{"formula": "non-crystalline HfF4", "case": "ligand transfer F* + BCl3 → Cl* + BFCl2, which hands Cl to a top Hf atom (originally bonded to 6 F), 1.39 nm² cell", "xc": "r2SCAN+rVV10", "remark": "this method missed its lab check on barriers; a ligand has nearly transferred in the adsorbed state; a lower path may exist; much of the barrier may be the way back from a partly reacted state; one site of one small amorphous model", "activation barrier (from the adsorbed state) [eV]": 0.12}
{"formula": "amorphous In-Ga-Zn oxide (In:Ga:Zn = 1:3:6)", "case": "Zn atom (bonded to 4 O at 1.88 to 2.04 Å), defect-free, quenched sample 3", "xc": "LAK on r2SCAN geometries", "remark": "such values missed their lab check; a learned potential made the glass; the sign means little, as η is near 1", "quadrupole coupling C_Q of ⁶⁷Zn [MHz]": -22.5}